First-principles data

α-AlF3(01-12) with one extra AlF3 formula unit, reaction Al(CH3COO)* + 2 F* → AlF2(CH3COO)(g) at the added Al atom (originally bonded to 5 F), 1.92 nm² slab cell / rev-vdW-DF2//r2SCAN+rVV10 (remark: not checked against measurements; a state may be metastable) / desorption energy of the etch product: 2.91 eV
SnF4(001) slab, reaction Sn(CF3COO)2* + 2 F* → Sn vacancy + SnF2(CF3COO)2(g) at a top Sn atom (originally bonded to 6 F), 1.65 nm² slab cell / rev-vdW-DF2//r2SCAN+rVV10 (remark: not checked against measurements; a state may be metastable) / desorption energy of the etch product: 2.86 eV
InF3(01-12) slab, reaction In(OiPr)2* + F* → In vacancy + InF(OiPr)2(g) at a top In atom (originally bonded to 6 F), 1.17 nm² slab cell / r2SCAN+rVV10 (remark: not checked against measurements; a state may be metastable) / desorption energy of the etch product: 5.32 eV
CoCl2(10-14) with one added CoCl2 unit, reaction CoH2* → CoH2(g) at the added Co atom (originally bonded to 4 Cl), 1.49 nm² cell / HSE06-D3(BJ)//r2SCAN+rVV10 (remark: not checked against measurements; a state may be metastable; another spin state is close in energy) / desorption energy of the etch product: 0.60 eV
LaCl3(10-10) slab, reaction La(OCH3)3* → La vacancy + La(OCH3)3(g) at a top La atom (originally bonded to 8 Cl), 1.96 nm² slab cell / rev-vdW-DF2//r2SCAN+rVV10 (remark: not checked against measurements; a state may be metastable) / desorption energy of the etch product: 4.58 eV
W(110) with an adatom, reaction W(CO)* → W(CO)(g) at the added W atom (originally bonded to 4 W), 1.77 nm² cell / rev-vdW-DF2//r2SCAN+rVV10 (remark: not checked against measurements; a state may be metastable) / desorption energy of the etch product: 8.27 eV
HfF4(100), reaction Hf(OiPr)4* → Hf vacancy + Hf(OiPr)4(g) at a top Hf atom (originally bonded to 6 F), 1.52 nm² cell / HSE06-D3(BJ)//r2SCAN+rVV10 (remark: not checked against measurements; a state may be metastable) / desorption energy of the etch product: 3.99 eV
chlorinated monoclinic HfO2(-111) surface at a Cl coverage of 9.2 nm⁻², reaction Hf(CH3COO)3* + Cl* → Hf vacancy + HfCl(CH3COO)3(g) at a top Hf atom (originally bonded to 4 O and 3 Cl), 1.31 nm² slab cell / rev-vdW-DF2//r2SCAN+rVV10 (remark: not checked against measurements; includes the strain of a crowded layer; may include a rearrangement of the surface) / desorption energy of the etch product: 2.86 eV
HfF4(100) slab, reaction Hf(N2H4)* + 4 F* → Hf vacancy + HfF4(N2H4)(g) at a top Hf atom (originally bonded to 6 F), 1.52 nm² slab cell / rev-vdW-DF2//r2SCAN+rVV10 (remark: not checked against measurements) / desorption energy of the etch product: 3.46 eV
unpassivated Cr2O3(01-12) surface, reaction Cr(HCOO)3* + 3 H* (on O) → Cr vacancy holding 3 H + Cr(HCOO)3(g) at a top Cr atom (originally bonded to 5 O), 1.32 nm² slab cell / RPBE//r2SCAN+rVV10 (remark: not checked against measurements; a state may be metastable; the last uptake includes an O atom's return to its site) / desorption energy of the etch product: 2.56 eV
fivefold site of ScF3(100), reaction Sc(NH2)3* → Sc vacancy + Sc(NH2)3(g) at a top Sc atom (originally bonded to 5 F), 1.62 nm² slab cell / HSE06-D3(BJ)//r2SCAN+rVV10 (remark: not checked against measurements; a state may be metastable; includes a rearrangement of the surface; the vacancy's form may be peculiar to r2SCAN+rVV10) / desorption energy of the etch product: 6.18 eV
fluorinated α-Al2O3(0001) with 10.2 F/nm², reaction Al(OCH3)* + 2 F* → Al vacancy + AlF2(OCH3)(g) at a top Al atom (originally bonded to 3 F and 3 O), after surface restructuring, in a cell of 1.37 nm² / rev-vdW-DF2//r2SCAN+rVV10 (remark: not checked against measurements; the surface has many rebuilt forms, and lower ones may exist) / desorption energy of the etch product: 5.03 eV
ZnF2(110) slab, reaction Zn(NMe3)* + 2 F* → Zn vacancy + ZnF2(NMe3)(g) at a top Zn atom (originally bonded to 5 F), 1.65 nm² slab cell / ωB97M-V//r2SCAN+rVV10 (remark: not checked against measurements) / desorption energy of the etch product: 4.47 eV
CuCl(110) slab, reaction Cu(CO)* + Cl* → Cu vacancy + CuCl(CO)(g) at a top Cu atom (originally bonded to 3 Cl), 1.60 nm² slab cell / ωB97M-V//r2SCAN+rVV10 (remark: not checked against measurements; the whole slab distorted, so it may not be the real surface) / desorption energy of the etch product: 1.77 eV
La2O3(0001) (hexagonal, bare surface), reaction LaCl3(CO)2* + 3 H* (on O) → La vacancy holding 3 H + LaCl3(CO)2(g) at a top La atom (originally bonded to 6 O), 1.20 nm² slab cell / rev-vdW-DF2//r2SCAN+rVV10 (remark: not checked against measurements; a state may be metastable; the last uptake includes an O atom's return to its site) / desorption energy of the etch product: 3.90 eV
fluorinated (-111) facet of m-ZrO2 carrying 18.0 F per square nanometre, reaction Zr(acac)* + 3 F* → Zr vacancy + ZrF3(acac)(g) at a top Zr atom (originally bonded to 6 F; already out on the surface, 6.4 Å from its lattice site), after surface restructuring, in a cell of 1.33 nm² / ωB97M-V//r2SCAN+rVV10 (remark: not checked against measurements; includes a rearrangement of the surface; the surface has many rebuilt forms, and lower ones may exist; the surface is metastable, as it has a lower form) / desorption energy of the etch product: 3.26 eV
β-ZrF4(100) with one added ZrF4 unit, reaction Zr(N2H4)2* + 4 F* → ZrF4(N2H4)2(g) at the added Zr atom (originally bonded to 6 F), 1.54 nm² cell / rev-vdW-DF2//r2SCAN+rVV10 (remark: not checked against measurements; a state may be metastable) / desorption energy of the etch product: 2.67 eV
sixfold-coordinated site on GaF3(01-12), reaction Ga(OCH3)2* + F* → Ga vacancy + GaF(OCH3)2(g) at a top Ga atom (originally bonded to 6 F), 2.01 nm² slab cell / HSE06-D3(BJ)//r2SCAN+rVV10 (remark: not checked against measurements; a state may be metastable) / desorption energy of the etch product: 4.83 eV
CuI(110), reaction Cu(py)2* + I* → Cu vacancy + CuI(py)2(g) (py = pyridine) at a top Cu atom (originally bonded to 3 I), 1.52 nm² cell / rev-vdW-DF2//r2SCAN+rVV10 (remark: not checked against measurements; a state may be metastable; crowded by its periodic images; includes a rearrangement of the surface; the vacancy's form may be peculiar to r2SCAN+rVV10) / desorption energy of the etch product: 2.36 eV
fluorinated In2O3(111) surface of the bixbyite phase at a F coverage of 3.4 nm⁻², reaction In(dmae)2* + F* → In vacancy + InF(dmae)2(g) (dmae = 2-dimethylaminoethoxide) at a top In atom (originally bonded to 3 O and 3 F), 1.78 nm² slab cell / RPBE//r2SCAN+rVV10 (remark: not checked against measurements; a state may be metastable; crowded by its periodic images) / desorption energy of the etch product: 1.71 eV
MnCl2(10-14) slab, reaction Mn(OiPr)* + Cl* → Mn vacancy + MnCl(OiPr)(g) at a top Mn atom (originally bonded to 5 Cl), 1.58 nm² slab cell / rev-vdW-DF2//r2SCAN+rVV10 (remark: not checked against measurements) / desorption energy of the etch product: 2.50 eV
CdF2(111) slab, reaction CdCl2* → Cd vacancy + CdCl2(g) at a top Cd atom (originally bonded to 7 F), 1.50 nm² slab cell / rev-vdW-DF2//r2SCAN+rVV10 (remark: not checked against measurements) / desorption energy of the etch product: 3.65 eV
CuCl2(001) slab, reaction Cu(Me2amd)2* → Cu vacancy + Cu(Me2amd)2(g) (Me2amd = N,N'-dimethylacetamidinate) at a top Cu atom (originally bonded to 4 Cl), 1.67 nm² slab cell / HSE06-D3(BJ)//r2SCAN+rVV10 (remark: not checked against measurements; a lower magnetic state may exist; a state is an ion pair, not a neutral adsorbed molecule; a state may be metastable; an electron also moves, which the equation doesn't show; its electronic state is in doubt) / desorption energy of the etch product: 1.70 eV
PbF2(111) in the β phase, reaction PbBr2* → Pb vacancy + PbBr2(g) at a top Pb atom (originally bonded to 7 F), 1.35 nm² slab cell / HSE06-D3(BJ)//r2SCAN+rVV10 (remark: not checked against measurements; may include a rearrangement of the surface; the vacancy's form may be peculiar to r2SCAN+rVV10) / desorption energy of the etch product: 2.95 eV